| compound | space group | case | method | remark | result | expt. |
|---|---|---|---|---|---|---|
| Co1 Ir1 La1 Si2 | I-4m2, #119 | Zn-for-Co substitution, 1 of 5 replaced | MS-PBEl | doubtful: it includes the strain energy of another functional's geometry | substitutional energy 1.10 eV | - |
| orthorhombic copper metagermanate | - | Zn-for-Cu substitution, 1 of 6 replaced | rVV10 | not the ground state | calculated E_LUMO − E_HOMO 0.193 eV | - |
| Ba2 Cu1 N1 Pd1 | P4/mmm, #123 | As-for-N substitution, 1 of 6 replaced | PET-OMAD-S (machine-learned potential) | - | substitutional energy 0.68 eV | - |
| vacancy-ordered double perovskite cesium hexachlorotellurate | - | - | DFT-HSE06 | - | theoretical density 3.256 g cm⁻³; mean nearest-neighbour distance 2.819 Å; lattice constant a 10.73 Å; mean bond length at the Cs site for 12-fold coordination 3.798 Å | density 3.51 g/cm³ (cubic), a = 10.47 Å (K2PtCl6 type (J1_1)) |
| Ba2 Cu2 S1 Se2 | C2/m, #12 | neutral S on the Se site, calculated in a cell of 28 atoms | CAM-B3LYP | - | calculated largest Eg near the Fermi energy 4.791 eV; calculated E_LUMO − E_HOMO 4.791 eV | - |
| manganese(II) titanate (100) surface | Pnma, #62 | 10.6 Å thin film | DFT-r2SCAN | not the ground state; doubtful: the cells may differ in a second way, such as a distortion that only some of them made, so their differences needn't come from the stated change | calculated electronic band gap 1.57 eV | - |
| InAl2BN4 | P-42m | neutral Al vacancy, 64-atom cell | MS-PBEl | - | total magnetic moment per cell 3 μ_B; maximum local spin moment 0.429 μ_B | - |
| Cu1 Sr2 (010) surface | Pnma, #62 | 4.3 Å thin film | DFT-PBEsol | - | DOS within ~0.2 eV of EF 0.706 states/eV per atom | - |
| Ru5 Y1 Zr4 (110) surface | P4/mmm, #123 | 6.9 Å thin film | DFT-HSE06 | - | calculated electronic band gap 0.00 eV | - |
| Ag3 Ir4 | Fmmm, #69 | - | BEEF-vdW | - | calculated electronic band gap 0.00 eV | - |
| Er2 Mg1 | I4/mmm, #139 | - | DFT-HSE06 | - | DOS within ~0.2 eV of EF 0.847 states/eV per atom; spin polarisation near the Fermi level -21.17 %; maximum local spin moment 2.808 μ_B | - |
| MnAl6 | Cmcm | Ag substituting for Mn, 1 in 6 | TPSS | doubtful: it includes the strain energy of another functional's geometry | substitutional energy 1.98 eV | - |
| Tl2O2ClBr | Pmm2 | sheet, 2 layers | LAK | doubtful | E_vac − E_VBM 7.83 eV | - |
| RuOsTe4 | P2/m | - | DFT (LDA) | - | electron effective mass m* 0.67 m0 | - |
| K1 Mn1 Sb1 | P4/nmm, #129 | - | DFT-r2SCAN | not the ground state | calculated electronic band gap 0.00 eV | - |
| Ba3 O7 Ru2 | I4/mmm, #139 | Cl-for-O substitution (site 2 of 3), 14.3% Cl doping | MS1 | - | DOS within ~0.4 eV of EF 0.282 states/eV per atom; spin polarisation near the Fermi level -61.72 %; total magnetic moment per cell 3.032 μ_B; maximum local spin moment 1.422 μ_B | - |